DFT results

Crystal, System, Functional, Electronic density of states near the Fermi level (within about 0.2 eV) [states/eV per atom]
ordered Sn₀.₅Si₀.₅O₂, "film with its surfaces parallel to the (010) planes, about 10 Å thick ({110} on the underlying tetragonal axes), with Se for the outermost O", PBEsol, 0.151